{"formula": "wurtzite GaN", "case": "Au-on-Ga substitution (AuGa), charge -1, spin 1/2, about C3v symmetry, nucleus: Ga with 4 N at 1.95 to 1.96 Å, 5.15 Å from the atom with the most spin", "xc": "DD-PBE0 on HSE06 geometries", "remark": "the isotropic part lacks core polarization", "A_iso(⁶⁹Ga) [MHz]": 21.5, "axial hyperfine coupling constant b of ⁶⁹Ga (with A∥ = a + 2b) [MHz]": 1.73}